{"compound": "gas-phase dissociative ionization e⁻ + PH2(vinyl) → PH2 + C2H3⁺ + 2 e⁻", "method": "B2GP-PLYP-D3(BJ)//ωB97X-D3(BJ)", "remark": "not checked against measurements", "thermodynamic threshold (T = 0 K) [eV]": 11.97}
{"compound": "gas-phase dissociative ionization e⁻ + SiMe(CF3) → Si(CF3) + CH3⁺ + 2 e⁻", "method": "PBE0-D3(BJ)//ωB97X-D3(BJ)", "remark": "not checked against measurements", "thermodynamic threshold (T = 0 K) [eV]": 13.18}
{"compound": "gas-phase dissociative electron attachment e⁻ + As(SiMe3)Cl2 → As(SiMe3)Cl⁻ + Cl", "method": "PBE0-D3(BJ)//ωB97X-D3(BJ)", "remark": "not checked against measurements", "thermodynamic threshold (T = 0 K) [eV]": 1.59}
{"compound": "the gas-phase dissociative ionization e⁻ + InMe2(GeH3) → InMe2 + GeH3⁺ + 2 e⁻", "method": "PBE0-D3(BJ)//ωB97X-D3(BJ)", "remark": "not checked against measurements", "thermodynamic threshold (T = 0 K) [eV]": 10.59}
{"compound": "dissociative electron ionisation of an isolated TiCl2Br2 molecule giving neutral TiCl2Br, Br⁺ and 2 outgoing electrons", "method": "PBE0-D3(BJ)//ωB97X-D3(BJ)", "remark": "not checked against measurements", "thermodynamic threshold (T = 0 K) [eV]": 14.90}
{"compound": "gas-phase dissociative electron attachment e⁻ + RhMeCl2 → RhMeCl + Cl⁻", "method": "B2GP-PLYP-D3(BJ)//ωB97X-D3(BJ)", "remark": "not checked against measurements; a ground state's spin is unsure", "thermodynamic threshold (T = 0 K) [eV]": -0.64}
{"compound": "gas-phase dissociative ionization e⁻ + W(NMe2) → W⁺ + NMe2 + 2 e⁻", "method": "CCSD(T)//ωB97X-D3(BJ)", "remark": "not checked against measurements", "thermodynamic threshold (T = 0 K) [eV]": 11.21}
{"compound": "the gas-phase ion-pair formation e⁻ + MoO2(NEtMe) → MoO2⁻ + NEtMe⁺ (rearranged) + e⁻", "method": "ωB97M-V//ωB97X-D3(BJ)", "remark": "not checked against measurements", "thermodynamic threshold (T = 0 K) [eV]": 6.93}
{"compound": "the gas-phase dissociative ionization e⁻ + SnMe(vinyl) → SnMe + C2H3⁺ + 2 e⁻", "method": "PBE0-D3(BJ)//ωB97X-D3(BJ)", "remark": "not checked against measurements", "thermodynamic threshold (T = 0 K) [eV]": 11.41}
{"compound": "the gas-phase dissociative ionization e⁻ + WOCl2 → WCl2 + O⁺ + 2 e⁻", "method": "r2SCAN-D4//ωB97X-D3(BJ)", "remark": "not checked against measurements; a ground state's spin is unsure", "thermodynamic threshold (T = 0 K) [eV]": 21.52}
{"compound": "the gas-phase dissociative electron attachment e⁻ + YCl3(AsH3) → YCl2(AsH3)⁻ + Cl", "method": "B2GP-PLYP-D3(BJ)//ωB97X-D3(BJ)", "remark": "not checked against measurements; a ground state's spin is unsure", "thermodynamic threshold (T = 0 K) [eV]": 4.50}
{"compound": "electron-impact ion-pair formation of I⁺ and F⁻ from gas-phase IF", "method": "PBE0-D3(BJ)//ωB97X-D3(BJ)", "remark": "not checked against measurements", "thermodynamic threshold (T = 0 K) [eV]": 9.76}
{"compound": "the gas-phase dissociative ionization e⁻ + Al(OAc)2 → Al(OAc) + OAc⁺ (rearranged) + 2 e⁻", "method": "PBE0-D3(BJ)//ωB97X-D3(BJ)", "remark": "not checked against measurements", "thermodynamic threshold (T = 0 K) [eV]": 11.68}
{"compound": "the gas-phase dissociative electron attachment e⁻ + AuCl(CNMe) → AuCl + CNMe⁻ (as loosely held pieces)", "system": "CNMe: methyl isocyanide", "method": "ωB97M-V//ωB97X-D3(BJ)", "remark": "not checked against measurements", "thermodynamic threshold (T = 0 K) [eV]": 2.91}
{"compound": "RhCl2 + O⁻ channel of DEA to gaseous RhOCl2", "method": "B2GP-PLYP-D3(BJ)//ωB97X-D3(BJ)", "remark": "not checked against measurements", "thermodynamic threshold (T = 0 K) [eV]": 2.66}
{"compound": "gas-phase ion-pair formation e⁻ + GeMe2(OMe) → GeMe(OMe)⁺ + CH3⁻ + e⁻", "method": "B2GP-PLYP-D3(BJ)//ωB97X-D3(BJ)", "remark": "not checked against measurements", "thermodynamic threshold (T = 0 K) [eV]": 9.72}
{"compound": "gas-phase dissociative ionization e⁻ + GeH2Ph → GeH2⁺ (as loosely held pieces) + Ph + 2 e⁻", "method": "ωB97M-V//ωB97X-D3(BJ)", "remark": "not checked against measurements", "thermodynamic threshold (T = 0 K) [eV]": 11.32}
{"compound": "the gas-phase dissociative ionization e⁻ + WOCl4(NHMe2) → WOCl3(NHMe2) + Cl⁺ + 2 e⁻", "method": "r2SCAN-D4//ωB97X-D3(BJ)", "remark": "not checked against measurements", "thermodynamic threshold (T = 0 K) [eV]": 15.60}
{"compound": "gas-phase ion-pair formation e⁻ + Ti(iPr)(OMe)3 → Ti(iPr)(OMe)2⁺ (rearranged) + OCH3⁻ + e⁻", "method": "r2SCAN-D4//ωB97X-D3(BJ)", "remark": "not checked against measurements", "thermodynamic threshold (T = 0 K) [eV]": 8.89}
{"compound": "gas-phase ion-pair formation e⁻ + GeH(OMe)3 → Ge(OMe)3⁺ + H⁻ + e⁻", "method": "PBE0-D3(BJ)//ωB97X-D3(BJ)", "remark": "not checked against measurements", "thermodynamic threshold (T = 0 K) [eV]": 9.86}
{"compound": "dissociative attachment process e + GaF2I → I + GaF2⁻ in the gas phase", "method": "PBE0-D3(BJ)//ωB97X-D3(BJ)", "remark": "not checked against measurements", "thermodynamic threshold (T = 0 K) [eV]": 0.13}
{"compound": "gas-phase ion-pair formation e⁻ + HfCpF → HfF⁺ + Cp⁻ + e⁻", "method": "ωB97M-V//ωB97X-D3(BJ)", "remark": "not checked against measurements; spin-contaminated", "thermodynamic threshold (T = 0 K) [eV]": 9.63}
{"compound": "the gas-phase ion-pair formation e⁻ + SiH3(OCH2CF3) → SiH3⁺ + OCH2CF3⁻ + e⁻", "method": "CCSD(T)//ωB97X-D3(BJ)", "remark": "not checked against measurements", "thermodynamic threshold (T = 0 K) [eV]": 10.37}
{"compound": "gas-phase dissociative ionization e⁻ + Me-amd → CH3NC(CH3)NCH2 + H⁺ + 2 e⁻", "system": "parent molecule: the neutral radical of the N,N'-dimethylacetamidinato ligand", "method": "r2SCAN-D4//ωB97X-D3(BJ)", "remark": "not checked against measurements", "thermodynamic threshold (T = 0 K) [eV]": 15.56}
{"compound": "the gas-phase dissociative ionization e⁻ + RuO(OH)2 → RuO(OH) + OH⁺ + 2 e⁻", "method": "PBE0-D3(BJ)//ωB97X-D3(BJ)", "remark": "not checked against measurements; a ground state's spin is unsure", "thermodynamic threshold (T = 0 K) [eV]": 16.46}
{"compound": "the gas-phase dissociative electron attachment e⁻ + CH3CO → CMe⁻ + O", "system": "parent molecule: acetyl radical", "method": "ωB97M-V//ωB97X-D3(BJ)", "remark": "not checked against measurements", "thermodynamic threshold (T = 0 K) [eV]": 7.33}
{"compound": "gas-phase ion-pair formation e⁻ + MgH(iPr) → MgH⁻ + iPr⁺ + e⁻", "method": "CCSD(T)//ωB97X-D3(BJ)", "remark": "not checked against measurements", "thermodynamic threshold (T = 0 K) [eV]": 8.77}
{"compound": "dissociative ionization of gaseous Co(CO)(NO)(OH2) by electron impact to give Co(NO)(OH2) + CO⁺ + 2 e⁻", "method": "B2GP-PLYP-D3(BJ)//ωB97X-D3(BJ)", "remark": "not checked against measurements", "thermodynamic threshold (T = 0 K) [eV]": 15.43}
{"compound": "the gas-phase dissociative ionization e⁻ + MgBr(OH) → Mg(OH) + Br⁺ + 2 e⁻", "method": "CCSD(T)//ωB97X-D3(BJ)", "remark": "not checked against measurements", "thermodynamic threshold (T = 0 K) [eV]": 15.85}
{"compound": "electron-impact fragmentation of HfCl3(OAc) gas into the positive ion HfCl3⁺ and the negative ion OAc⁻", "method": "r2SCAN-D4//ωB97X-D3(BJ)", "remark": "not checked against measurements", "thermodynamic threshold (T = 0 K) [eV]": 10.26}
{"compound": "gas-phase dissociative ionization e⁻ + AlH2(NHMe) → AlH(NHMe) + H⁺ + 2 e⁻", "method": "B2GP-PLYP-D3(BJ)//ωB97X-D3(BJ)", "remark": "not checked against measurements", "thermodynamic threshold (T = 0 K) [eV]": 17.14}
{"compound": "the gas-phase ion-pair formation e⁻ + Ni(NH2) → Ni⁺ + NH2⁻ + e⁻", "method": "ωB97M-V//ωB97X-D3(BJ)", "remark": "not checked against measurements; the double hybrid and the other functionals disagree", "thermodynamic threshold (T = 0 K) [eV]": 9.67}